Simulation summary

Formula & System & Functional & Remark & per-cell infrared absorption intensity summed over x and y in the surface plane [km/mol] \\
\hline
clean (2 × 1) Si(001) surface & band of the Sn-B stretch of BH2 bonded to Si and Sn (one mode per cell) at the reacting site after the step BH3(g) → BH2* + H* (at the two atoms of one dimer (bare Si and bare Sn)), lateral cell size 2.4 nm² & DFT-PBEsol & not checked against measurements; the product may have lower forms; rough, from few k-points & 10 \\
β-Si$_3$N$_4$(10-10) with 4.5 NH$_2$/nm² and 4.5 NH/nm² & band of the C-H stretch of CH3 bonded to N (the higher in wavenumber of 2 such; one mode per cell) at the reacting site after the step N-H* + Hf(NMe2)4 → N-Hf(NMe2)3* + HNMe2, lateral cell size 1.3 nm² & DFT-PBEsol & not checked against measurements; the product may have lower forms; rough, from few k-points & 0.4 \\